With HSE06, we obtain for tetragonal ClCsF (space group I4/mmm, tetragonal) a computed smallest valence-to-conduction band gap at the same k-point of 4.989 eV. Calculations on the neutral carbon interstitial (C(i)) in trigonal GeMnSc (space group P31m, trigonal) (27-atom host supercell, chemical potentials taken from the elemental phases) with r2SCAN+rVV10 (remark: doubtful: it includes the strain energy of another functional's geometry) yield a formation energy of 0.43 eV. With TM, we obtain for monoclinic AuLiP2 (space group C2/m, monoclinic) a computed smallest valence-to-conduction band gap at the same k-point of 1.398 eV. Calculations on a tetragonal As2CaCu2(1 0 0) slab (space group P4/nmm, tetragonal) (thickness t = 6.2 Å) with PBEsol yield a γ_surf of 0.86 J/m^2. Calculations on monoclinic MoNbW (space group C2/m, monoclinic) with PET-MAD-S 1.6 (machine-learned potential) yield a cell volume per atom of 16.6 Å³/atom. Calculations on trigonal CuMo7N8 (space group P3m1, trigonal) (distant pair) with r2SCAN+SOC (remark: doubtful: it includes the strain energy of another functional's geometry) yield a defect pairing energy (negative when pairing is favourable) of 0.172 eV. With OFR2, we obtain for trigonal Co2Ir2Ru (space group P-3m1, trigonal) a computed Eg of 0.00 eV. Calculations on Ge substituting for Al (next to 4 Rh and 4 Ru) in RuRhCoAl3 (space group P4mm) (1 in 12) with OFR2 yield a N(E) within ~0.4 eV of EF of 0.355 states/eV per atom. With PBEsol, we obtain for a tetragonal FSe2SrY(1 0 0) slab (space group P4/nmm, tetragonal) (thickness t = 4.1 Å) an ionization potential of 5.17 eV. With PBEsol+DMFT, we obtain for cubic Al4Co3Ru5Ta4 (space group P-43m, cubic) a largest persistent d-electron local moment in the paramagnet of 0.549 μB, a max. d-shell μ_inst of 1.482 μB and a mass enhancement m*/m of 1.711. With PBEsol+D3(BJ), we obtain for a tetragonal Bi2MgSn(1 1 0) slab (space group I-42d, tetragonal) (thickness t = 11.9 Å) an ionization potential of 4.33 eV. With HSE06+BSE, we obtain for a sheet of 14H-PbI2 (space group P3m1) (2 layers) an electron–hole binding energy of the lowest direct excitonic state of 0.467 eV. Calculations on an orthorhombic IrOTi3(1 1 0) slab (space group Cmcm, orthorhombic) (thickness t = 8.6 Å) with HSE06 yield a N(E) within ~0.4 eV of EF of 0.427 states/eV per atom. Calculations on a neutral Zn vacancy in Mg5ZnIn2 (space group C2/m) (32-atom cell, from the pure elements) with LDA (remark: doubtful: it includes the strain energy of another functional's geometry) yield a formation energy of 0.81 eV. Calculations on the (110) surface of Sc5Ru4Au (space group P4/mmm) (6.8 Å film) with r2SCAN+SOC (remark: doubtful: it includes the strain energy of another functional's geometry) yield a γ_surf of 1.98 J/m^2. With PBEsol, we obtain for a monoclinic C2CoLa(0 1 0) slab (space group Cc, monoclinic) (thickness t = 13.5 Å) an E_vac − E_CBM of 2.97 eV. Calculations on a tetragonal CeFS(1 0 0) slab (space group P4/nmm, tetragonal) (thickness t = 13.6 Å) with PBEsol yield a N(E) within ~0.2 eV of EF of 2.355 states/eV per atom, a spin polarization near the Fermi level of 96.31 % and a largest local spin magnetic moment μ_spin of 0.845 μB. Calculations on a neutral Pb vacancy (site 1 of 2) in Pb2TiSnO6 (space group R3) (30-atom cell) with PBEsol yield a computed widest band gap in the vicinity of the Fermi level of 1.737 eV and a computed energy gap between occupied and unoccupied states of 1.737 eV. With SG4, we obtain for a tetragonal LaNiRhSbSn(1 0 0) slab (space group P4/nmm, tetragonal) (thickness t = 4.4 Å) a computed Eg of 0.00 eV. Calculations on tetragonal PPd5Pt (space group P4/mmm, tetragonal) with PBEsol yield a computed Eg of 0.00 eV. With PBEsol, we obtain for Mg substituting for Ti (6-fold site) in Ti2Co (space group Fd-3m) (1 in 16) a N(E) within ~0.4 eV of EF of 1.234 states/eV per atom. With r2SCAN+SOC, we obtain for a tetragonal IrRhTi4(1 0 1) slab (space group P4/mmm, tetragonal) (thickness t = 8.7 Å) a work function of 3.27 eV. With r²SCAN, we obtain for NiPtBi2 (space group P-3m1) a cell volume per atom of 21.2 Å³/atom. Calculations on aluminum incorporated on the gallium sublattice (AlGa) in tetragonal B2GaIr5Mg2 (space group P4/mbm, tetragonal) (substituted fraction x = 1/4) with HSE06 (remark: doubtful) yield a N(E) within ~0.4 eV of EF of 0.201 states/eV per atom. With r2SCAN+SOC, we obtain for indium incorporated on the zinc sublattice (InZn) (site 3 of 3) in orthorhombic Ba4PdZn3 (space group Pmm2, orthorhombic) (substituted fraction x = 1/12) a N(E) within ~0.4 eV of EF of 0.826 states/eV per atom. With HSE06, we obtain for a rhombohedral Mg2S3Te2Zn3(11-20) slab (space group R3m, rhombohedral) (thickness t = 6.1 Å) an E_vac − E_CBM of 3.00 eV. With PBEsol, we obtain for cubic VW3 (space group Fm-3m, cubic) a N(E) within ~0.2 eV of EF of 0.417 states/eV per atom and an average band velocity magnitude at EF of 7.066 10⁵ m/s. With TASK, we obtain for a cubic AlCuRh2(1 1 0) slab (space group Fm-3m, cubic) (thickness t = 10.4 Å) a work function of 4.52 eV. Calculations on an orthorhombic Ba2PdSr3(1 0 0) slab (space group Immm, orthorhombic) (thickness t = 4.4 Å) with PBEsol yield a N(E) within ~0.2 eV of EF of 1.534 states/eV per atom. With PBEsol, we obtain for tetragonal FrMnSb (space group P4/nmm, tetragonal) a largest local spin magnetic moment μ_spin of 3.875 μB. With HSE06, we obtain for rhombohedral CuLaRhZn (space group R3m, rhombohedral) a N(E) within ~0.2 eV of EF of 0.392 states/eV per atom and an average band velocity magnitude at EF of 5.240 10⁵ m/s. Calculations on rhodium incorporated on the iridium sublattice (RhIr) in hexagonal CaIrO3 (space group P6322, hexagonal) (substituted fraction x = 1/6) with HSE06 yield a N(E) within ~0.4 eV of EF of 0.293 states/eV per atom.